Computed values

monoclinic LaAsO3 (space group No. 11) by r2SCAN -> heat of formation -2.7 eV atom⁻¹
monoclinic Ag3BiTe4 (space group No. 12) by r²SCANh -> heat of formation -0.1 eV atom⁻¹